Computed values

When C3NTi4 in Pm-3m, No. 221 is calculated with LDA, the transverse speed of sound in a polycrystal is 6.476 km/s and the elastic Debye temperature is 1006 K.
When Pt5Rh3 in I4/mmm, No. 139 is calculated with PET-OMAD-S (machine-learned potential), the transverse speed of sound in a polycrystal is 2.390 km/s and the elastic Debye temperature is 327.8 K.
When CsO6RbSb2 in Fm-3m, No. 225 is calculated with PBEsol, the transverse speed of sound in a polycrystal is 3.852 km/s and the elastic Debye temperature is 528.9 K.
When ordered Si0.375Ge0.625 in P-43m, No. 215 is calculated with PET-MAD-S 1.6 (machine-learned potential), the transverse speed of sound in a polycrystal is 3.245 km/s and the elastic Debye temperature is 384.3 K.
When NaLi3Cu4O4 in Imm2 is calculated with MACE-MPA-0 (machine-learned potential), the transverse speed of sound in a polycrystal is 2.693 km/s and the elastic Debye temperature is 379.7 K.
When Mg3Se5TeZn3 in P31m, No. 157 is calculated with PET-OMat-S+D3(BJ) (machine-learned potential), the transverse speed of sound in a polycrystal is 2.061 km/s and the elastic Debye temperature is 235.0 K.
We ran vdW-DF-cx on Mo2Re in Fmmm, No. 69 and found that its transverse speed of sound in a polycrystal is 3.128 km/s and its elastic Debye temperature is 420.2 K.
We ran MACE-MPA-0 (machine-learned potential) on La4O4S3Te in Cm, No. 8 and found that its transverse speed of sound in a polycrystal is 2.423 km/s and its elastic Debye temperature is 295.2 K.
We ran SevenNet-0 (machine-learned potential) on In2GaAl3P5N in P31m and found that its transverse speed of sound in a polycrystal is 2.851 km/s and its elastic Debye temperature is 348.5 K.
When Mg2Na4S3Se in Fmm2, No. 42 is calculated with MACE-MPA-0 (machine-learned potential), the transverse speed of sound in a polycrystal is 2.627 km/s and the elastic Debye temperature is 292.6 K.
We ran MACE-MPA-0 (machine-learned potential) on GeLi2N2O2Sn in Pc, No. 7 and found that its transverse speed of sound in a polycrystal is 3.195 km/s and its elastic Debye temperature is 454.5 K.
When Pt2CoNi5 in Immm is calculated with MACE-MPA-0 (machine-learned potential), the transverse speed of sound in a polycrystal is 2.780 km/s and the elastic Debye temperature is 400.3 K.
When Hg2ZnCdTe4 in I-42m is calculated with Stillinger-Weber (force field), the transverse speed of sound in a polycrystal is 1.567 km/s and the elastic Debye temperature is 164.2 K.
When Nb2O10TaV in P1, No. 1 is calculated with PET-MAD-S 1.6+D3(BJ) (machine-learned potential), the transverse speed of sound in a polycrystal is 3.086 km/s and the elastic Debye temperature is 434.6 K.
When Na3YIn2S6 in C2/m is calculated with PET-OMAD-S (machine-learned potential), the transverse speed of sound in a polycrystal is 2.760 km/s and the elastic Debye temperature is 329.3 K.
When In4Ga2As3Sb3 in C2 is calculated with PET-MAD-S 1.6 (machine-learned potential), the transverse speed of sound in a polycrystal is 2.167 km/s and the elastic Debye temperature is 232.7 K.